Simulation summary

Formula  Symmetry  System  Theory  Remark  Result
amorphous SiO2 with 4.1×10¹⁴ OH/cm²  -  reaction [C4H12NSi]* + Mo(CO)6 → [C4H12NSi]Mo(CO)5* + CO at a full inhibitor layer of bis(dimethylamino)dimethylsilane (bound by SiMe2(NMe2)2 + H* → SiC4H12N* + C2H7N; 2.1 per nm²), less one molecule per cell,, cell footprint 1.45 nm²  ωB97M-V//r2SCAN+rVV10  not checked against measurements; one patch of a glass that a learned potential made; the reference layer relaxed to a lower form; the slab has a lower form  reaction energy (from the separated reactants to the adsorbed products) 0.15 eV; reaction energy (from the separated reactants to the separated products) 0.34 eV
amorphous InGaZnO4 (cooled at 3 K/ps)  -  O atom (bonded to 1 In, 1 Ga and 1 Zn; 3.20 Å from the defect) at interstitial H (charge -1; as H on metal; nearest metals In at 1.7 Å, Zn at 2.5 Å, Ga at 2.7 Å, Ga at 2.7 Å and Ga at 3.6 Å)  HSE06 on r2SCAN geometries  such values missed their lab check; a learned potential made the glass; usually not the lowest form at this charge; includes a lasting rearrangement of the glass  quadrupole coupling C_Q of ¹⁷O 3.39 MHz
HfO2(-111) (monoclinic, clean surface)  -  Si atom (in SiH3; bonded to 3 H, and to O of the surface) of reacted trisilylamine (split into SiH3 (on O) and H6NSi2 (on Hf)), 0.76 nm⁻² coverage  PBEsol ΔSCF on r2SCAN+rVV10 geometries  not checked against measurements; other products may be lower  core-level Si 2p3/2 binding-energy shift (relative to Si bonded to 3 H and N in gaseous SiH3(NSi2H6)) -0.55 eV
bare Ru(0001) surface  -  reaction [C2H5S]* + Ru(EtCp)2 → EtCp* + [C2H5S]Ru(EtCp) (Ru(EtCp)2 = bis(ethylcyclopentadienyl)ruthenium) at a full inhibitor layer of diethyl disulfide (bound by Et2S2 → 2 C2H5S*; 2.5 per nm²), 1.57 nm² surface unit cell, gas-phase pressure of 10 Pa  transition-state theory on optB88-vdW//r2SCAN+rVV10  not checked against measurements; from a constrained structure, not a true saddle; the final products' energy is unknown; with estimated vibrations  log10 of the net rate per site in s⁻¹, ignoring competing reactions (150 °C) -37.7; log10 of the net rate per site in s⁻¹, ignoring competing reactions (250 °C) -30.8; log10 of the net rate per site in s⁻¹, ignoring competing reactions (350 °C) -26.1
the Σ13 (320)[001] symmetric tilt grain boundary in rock-salt TiN  -  -  RPBE  not checked against measurements  grain boundary energy 1.764 J/m²
bare W(110) surface  -  HfI4 adsorbed on a full inhibitor layer of 3-hexyne (bound by hexyne → C6H9* + ½ H2; 3.4 per nm²), cell footprint 1.48 nm²  r2SCAN+rVV10  not checked against measurements  molecular adsorption energy (negative if bound) -0.60 eV
BH3 adsorbed on Cu(111)  -  -  optB88-vdW//rev-vdW-DF2  the same calculation in rev-vdW-DF2 missed its lab check on binding energies  harmonic free energy of adsorption at 10 Pa (200 °C) -0.13 eV; harmonic free energy of adsorption at 10 Pa (300 °C) 0.11 eV; harmonic free energy of adsorption at 10 Pa (400 °C) 0.34 eV
the reaction BHF2* → BHF* + F* on Ir(211)  -  -  harmonic transition-state theory on r2SCAN+rVV10//rev-vdW-DF2  the same calculation in rev-vdW-DF2 missed its lab check on barriers; only an estimate, as no saddle converged  log10 of the forward rate constant in s⁻¹ (200 °C) 8.8; log10 of the forward rate constant in s⁻¹ (300 °C) 9.2; log10 of the forward rate constant in s⁻¹ (400 °C) 9.5; log10 of the backward rate constant in s⁻¹ (300 °C, per site at unit coverages) 9.2; log10 of the reaction probability per collision from the gas (300 °C) -2.8
H_i defect in amorphous Ga-Zn oxide, cation ratio Ga:Zn = 5:1  -  defect charge -1, Ga–H bond of 1.60 Å, H to nearest O 2.38 Å  DFT-r2SCAN  a learned potential made the glass; this method's wavenumbers just missed their lab check  highest harmonic wavenumber of H 1811 cm-1; Bader charge of H -0.49 e
adsorbed Co cluster of size n = 3 on Pt(111)  -  most favorable adsorption geometry found, cluster unreacted with the surface  r2SCAN+rVV10  this method missed its lab check; includes a change of the slab's own moment; the program warned about an electronic state  binding energy per atom against isolated adatoms (positive if bound) 0.19 eV; energy to detach one atom as an isolated adatom 0.56 eV; binding energy per atom against free atoms (positive if bound) 4.34 eV
otherwise H-saturated Si(001)(2×1)  -  reaction GeH4(g) → GeH3* + H* (dissociative adsorption) at the two atoms of one dimer (bare Ge and bare Ge), cell cross-section 2.36 nm² parallel to the surface  ωB97M-V//r2SCAN+rVV10 with a CCSD(T) cluster correction  not checked against measurements  adsorption energy before reaction (negative if bound) -0.31 eV; reaction energy (from the separated reactants to the product) -2.04 eV
Si(100)-2×1 saturated with one NH2 and one H per dimer (NH2 groups aligned on one side of the row)  -  band of the Si-N stretch of NH2 bonded to Si (mixed with the motion of the slab's own bonds; one mode per cell) at the reacting site after the step N-H* + MoO2Cl2 → N-MoO2Cl* + HCl, cell covering 1.2 square nanometres  DFT-PBEsol  not checked against measurements; the product may have lower forms  infrared intensity (per cell, field normal to the surface) 2.7 km/mol
N on O's site in amorphous Ga-Zn oxide (Ga:Zn = 1:2)  -  at an O site originally bonded to Ga at 1.87 Å, Zn at 1.99 Å, Zn at 2.20 Å, Zn at 2.21 Å, Fermi level at the conduction band minimum, against ½N2 and ½O2  DFT-HSE06  a learned potential made the glass; not checked against measurements, and a related check on crystals missed; one site in one model  formation energy (charge +1) 6.03 eV; formation energy (charge -1) 3.13 eV
C40 NbSi2  -  r²SCAN geometry  r2SCAN+SOC  -  ballistic conductance per area (across the (0001) plane) 0.348 ×10¹⁵ S/m²; ballistic conductance per area (across the (10-10) plane) 0.353 ×10¹⁵ S/m²; ballistic conductance per area (across the (11-20) plane) 0.364 ×10¹⁵ S/m²; ballistic conductance per area (across the (10-11) plane) 0.379 ×10¹⁵ S/m²
Si3N4  P63/m  β-Si3N4-type structure, in compression along [0001], other stresses relaxed  DFT-r2SCAN  past the first instability in r2SCAN  volume change (at 12% compressive strain) -8.5 %; volume change (at 14% compressive strain) -10.0 %; volume change (at 16% compressive strain) -11.7 %; volume change (at 18% compressive strain) -13.2 %; volume change (at 20% compressive strain) -15.1 %; volume change (at 22% compressive strain) -16.6 %